{"formula": "rhombohedral Ca₂Pt₆SiB", "sg": "R3̄m, no. 166", "xc": "r2SCAN meta-GGA", "cell volume per atom [Å^3/atom]": 17.2}
{"formula": "Zr6PdIn2", "sg": "P-62m", "xc": "r2SCAN meta-GGA", "formation energy from the elements [eV atom⁻¹]": -0.37}
{"formula": "NbTe2", "sg": "P-6m2", "xc": "r²SCAN+rVV10", "spin polarization of the current [%]": -10}
{"formula": "orthorhombic TaCrAl", "sg": "Amm2, no. 38", "xc": "r2SCAN meta-GGA", "shortest Cr–Cr distance [Å]": 2.34, "minimum chromium–aluminum bond distance d_min [Å]": 2.43, "minimum tantalum–chromium bond distance d_min [Å]": 2.84, "minimum tantalum–aluminum bond distance d_min [Å]": 2.87}